Formula  Symmetry  Case  Method  Remark  Result
Cd$_2$SnSe$_2$Te  P3m1, no. 156  (11-20)-oriented surface, 8.4 Å thick film  DFT-PBEsol  -  E$_{vac}$ − E$_{CBM}$ 4.13 eV
PdCaBr$_6$  R-3, no. 148  Pt incorporated on the Pd sublattice (Pt$_{\mathrm{Pd}}$), 1 of 4 replaced  DFT-PBE  -  ΔE$_{sub}$ -0.33 eV
VTi$_2$CN$_2$  P-3m1, no. 164  (10-10)-oriented surface, 10.4 Å thick film  DFT (LDA)  doubtful  calculated E$_{gap}$ 0.00 eV
BiSb$_5$Ni$_6$  R32, no. 155  -  DFT-PBEsol  -  average volume per atom 17.2 Å³ per atom